First-principles data

Sr2Mg3Ga5 [C222] by r²SCAN => ρel-ph (T = 300 K, lowest-resistivity direction) 17.37 μΩ·cm, resistivity anisotropy ρ_max/ρ_min 1.27, phonon-limited resistivity at 77 K from the Ziman formula (r2SCAN) 3.16 μΩ·cm, temperature coefficient of the phonon-limited resistivity at 300 K in r2SCAN 0.359 % per K, r2SCAN Drude scattering time τ at 300 K 17.1 fs, ħω_p (r²SCAN) 3.88 eV
PaTe [Pm-3m] by r2SCAN+rVV10 => net magnetic moment μ 0.00 μB/atom
In2SnI4 [Pbam] by r2SCAN+rVV10 => atomic volume 40.9 Å^3/atom
Ba8Hf7TiO24 [C2/m] by r²SCAN => calculated energy band gap 3.30 eV